* RhSi₂Ti₂ (P4/mbm): r2SCAN+SOC formation energy -0.94 eV atom⁻¹
* Pt₄S₃Se₇V (Cm), freestanding sheet, 1 ML: r2SCAN+D3(BJ) formation energy -0.41 eV atom⁻¹
* AgCl₃Sn (R3̄): DFT-HSE06 formation energy -0.83 eV atom⁻¹
* HKNaP (P3m1): DFT (LDA) (remark: doubtful: it includes the strain energy of another functional's geometry) formation energy -0.37 eV atom⁻¹
* AgAlSTe (I212121): DFT-r2SCAN formation energy -0.64 eV atom⁻¹
* cubic scandia: DFT (LDA) (remark: doubtful: it includes the strain energy of another functional's geometry) formation energy -3.97 eV atom⁻¹; vs experiment: formation enthalpy -1908.7 kJ/mol (298 K)
* AgFeO₄ (I4₁/a): DFT-PBEsol formation energy -0.60 eV atom⁻¹
* InN₄Sc₂Y (P2/m): WC formation energy -1.66 eV atom⁻¹
* RbGeH3 (P21/m): DFT-r2SCAN formation energy -0.19 eV atom⁻¹
* AlMgY₄Zn₂ (R3̄m): DFT-HSE06 (remark: doubtful: it includes the strain energy of another functional's geometry) formation energy -0.35 eV atom⁻¹
* BiSbSe₂Te (P2₁/m), freestanding sheet, 1 ML: rVV10 formation energy -0.16 eV atom⁻¹
* BaCu₂P₄ (Fddd): DFT-PBEsol formation energy -0.54 eV atom⁻¹